[DFT-r2SCAN] Sr2Pt4GaSi3 (P-4m2): interband contribution to ε2 at 3 eV = 7.2, interband contribution to ε2 at 5 eV = 5.4
[r2SCAN+U] perovskite LaNiO3 (R-3c): interband contribution to ε2 at 0.5 eV = 4.3, interband contribution to ε2 at 0.75 eV = 5.3, interband contribution to ε2 at 1 eV = 8.0, interband contribution to ε2 at 1.25 eV = 8.1, interband contribution to ε2 at 1.5 eV = 5.4, interband contribution to ε2 at 2 eV = 3.4
[DFT-r2SCAN] WAlSi (I4mm): interband contribution to ε2 at 0.5 eV = 0.50, interband contribution to ε2 at 0.75 eV = 17, interband contribution to ε2 at 1 eV = 35, interband contribution to ε2 at 1.25 eV = 19, interband contribution to ε2 at 1.5 eV = 13, interband contribution to ε2 at 2 eV = 9.7
[DFT-r2SCAN] ScTaCoRu (P4mm): interband contribution to ε2 at 0.5 eV = 23, interband contribution to ε2 at 0.75 eV = 12, interband contribution to ε2 at 1 eV = 13, interband contribution to ε2 at 1.25 eV = 17, interband contribution to ε2 at 1.5 eV = 19, interband contribution to ε2 at 2 eV = 19
[r2SCAN+rVV10] La3SbPO (P2_1/m): interband contribution to ε2 at 0.5 eV = 11, interband contribution to ε2 at 0.75 eV = 6.3, interband contribution to ε2 at 1 eV = 5.6, interband contribution to ε2 at 1.25 eV = 4.0, interband contribution to ε2 at 1.5 eV = 3.8, interband contribution to ε2 at 2 eV = 5.5
[DFT-r2SCAN] HoRu2SiC (Cmcm): interband contribution to ε2 at 0.5 eV = 63, interband contribution to ε2 at 0.75 eV = 36, interband contribution to ε2 at 1 eV = 28, interband contribution to ε2 at 1.25 eV = 21, interband contribution to ε2 at 1.5 eV = 18, interband contribution to ε2 at 2 eV = 18
[DFT-r2SCAN] ZrCuZn (P-62m): interband contribution to ε2 at 0.5 eV = 45, interband contribution to ε2 at 0.75 eV = 29, interband contribution to ε2 at 1 eV = 24, interband contribution to ε2 at 1.25 eV = 28, interband contribution to ε2 at 1.5 eV = 34, interband contribution to ε2 at 2 eV = 28
[DFT-r2SCAN] NbCo8 (I4/mmm): interband contribution to ε2 at 3 eV = 22, interband contribution to ε2 at 5 eV = 6.8
[DFT-r2SCAN] ZrCuIn (P-62m): interband contribution to ε2 at 3 eV = 12, interband contribution to ε2 at 5 eV = 12
[DFT-r2SCAN] TbNiSi2 (Cmcm): interband contribution to ε2 at 3 eV = 14, interband contribution to ε2 at 5 eV = 9.4
[DFT-r2SCAN] Ca2AuAl (P2_1/m): interband contribution to ε2 at 3 eV = 4.4, interband contribution to ε2 at 5 eV = 4.2
[DFT-r2SCAN] La3N2S (P-3m1): interband contribution to ε2 at 3 eV = 3.7, interband contribution to ε2 at 5 eV = 7.2
[DFT-r2SCAN] La2Mg3Ni2In (Cm): interband contribution to ε2 at 0.5 eV = 61, interband contribution to ε2 at 0.75 eV = 41, interband contribution to ε2 at 1 eV = 30, interband contribution to ε2 at 1.25 eV = 23, interband contribution to ε2 at 1.5 eV = 24, interband contribution to ε2 at 2 eV = 27
[DFT-r2SCAN] Sc4C2O (R-3m): interband contribution to ε2 at 0.5 eV = 12, interband contribution to ε2 at 0.75 eV = 19, interband contribution to ε2 at 1 eV = 14, interband contribution to ε2 at 1.25 eV = 6.6, interband contribution to ε2 at 1.5 eV = 5.7, interband contribution to ε2 at 2 eV = 5.6
[DFT-r2SCAN] Cd6RhO8 (Fm-3m): interband contribution to ε2 at 3 eV = 2.0, interband contribution to ε2 at 5 eV = 5.5
[r2SCAN+rVV10] La4Bi2AsP (P2/m): interband contribution to ε2 at 3 eV = 11, interband contribution to ε2 at 5 eV = 8.7
[DFT-r2SCAN] MgNiAl4 (Cmcm): interband contribution to ε2 at 3 eV = 16, interband contribution to ε2 at 5 eV = 4.5
[r2SCAN+U] V4O9 (Pnma): interband contribution to ε2 at 3 eV = 1.2, interband contribution to ε2 at 5 eV = 6.3
[DFT-r2SCAN] PdAg2 (I4/mmm): interband contribution to ε2 at 0.5 eV = 11, interband contribution to ε2 at 0.75 eV = 6.7, interband contribution to ε2 at 1 eV = 6.9, interband contribution to ε2 at 1.25 eV = 12, interband contribution to ε2 at 1.5 eV = 14, interband contribution to ε2 at 2 eV = 13
[DFT-r2SCAN] SrNi4In (F-43m): interband contribution to ε2 at 3 eV = 8.0, interband contribution to ε2 at 5 eV = 6.2
[DFT-r2SCAN] V2FeRh (P4/mmm): interband contribution to ε2 at 3 eV = 20, interband contribution to ε2 at 5 eV = 10
[DFT-r2SCAN] Pd6AuTe (Fm-3m): interband contribution to ε2 at 0.5 eV = 65, interband contribution to ε2 at 0.75 eV = 65, interband contribution to ε2 at 1 eV = 56, interband contribution to ε2 at 1.25 eV = 40, interband contribution to ε2 at 1.5 eV = 36, interband contribution to ε2 at 2 eV = 22
[DFT-r2SCAN] Zr5Ru4In (P4/mmm): interband contribution to ε2 at 3 eV = 21, interband contribution to ε2 at 5 eV = 14
[DFT-r2SCAN] UFeGeN (P4/nmm): interband contribution to ε2 at 3 eV = 14, interband contribution to ε2 at 5 eV = 7.4